## HfWSi2C4 (P3m1), In substituting for Si (site 1 of 2), 1 in 8
r2SCAN results
cell length a: 3.267 angstrom
unit-cell edge length c: 10.95 angstrom
doped-site bond distance d_avg, averaged over the 4 nearest neighbours: 2.176 angstrom
atomic volume change ΔΩ/Ω0: 3.111 %